compound  case  theory  Ge-Ge distance at the transition state (a bond that the reaction forms) [Å]  H-Ge distance at the transition state (a bond that the reaction forms) [Å]  Ge-H distance at the transition state (a bond that the reaction breaks) [Å]  lower bound on the transition state's imaginary frequency [cm-1]
clean Ge(001)-2×1 with −3.0% in-plane biaxial strain  reaction GeH4(g) → GeH3* + H* (dissociative adsorption) at the two atoms of one dimer (bare Ge and bare Ge), 2.41 nm² supercell  r²SCAN+rVV10  2.87  1.66  1.88  337